DFT results

| Formula | Symmetry | Theory | Optical absorption per unit volume of a small spherical particle in water between 400 and 700 nm [μm²/μm³] | Optical absorption per unit volume of a small spherical particle in water between 700 and 1350 nm [μm²/μm³] |
|---|---|---|---|---|
| MgCoRhGa | F-43m | r2SCAN | 22 | 4.7 |
| tetragonal Bi₃GeIn₁₂ | #123 | r2SCAN | 6.5 | 1.5 |
| orthorhombic Mg-Au-Ga compound Mg₆AuGa₂ | #71 | r2SCAN | 19 | 3.4 |
| Ca2Pd3Al5 | Ibam | r2SCAN | 26 | 4.6 |
| trigonal Ag-Zn-Al compound AgZnAl | #156 | r2SCAN | 6.8 | 1.7 |
| rhombohedral Pd-Cd-In compound Pd₃Cd₂In₂ | #166 | r2SCAN | 31 | 2.3 |
| tetragonal Hf-Pd-Ag compound Hf₈Pd₃Ag | #123 | r2SCAN | 13 | 4.8 |
| orthorhombic Sc-Co-Au-Ga compound Sc₂CoAuGa₄ | #38 | r2SCAN | 13 | 4.9 |
| trigonal AgBr₆SbTl | #163 | r2SCAN+rVV10 | 3.9 | 5.2 |
| tetragonal Sr-Mg-Pd-Sn compound Sr₂MgPd₄Sn₃ | #115 | r2SCAN | 34 | 5.8 |
| hexagonal La-Ru-Ir compound La₂RuIr₃ | #194 | r2SCAN | 10 | 3.1 |
| rhombohedral Y-Mg-Pt-Al compound YMgPt₄Al₂ | #166 | r2SCAN | 23 | 3.5 |
| monoclinic scandium platinum gallium germanide (Sc₂Pt₂GaGe₃) | #8 | r2SCAN | 12 | 4.8 |
| monoclinic Sn-Bi compound SnBi₂ | #12 | r2SCAN+rVV10 | 2.5 | 0.50 |
| YPd2Ga3 | P6/mmm | r2SCAN | 21 | 7.5 |
| La2Ni4InSi3 | P-4m2 | r2SCAN | 20 | 7.8 |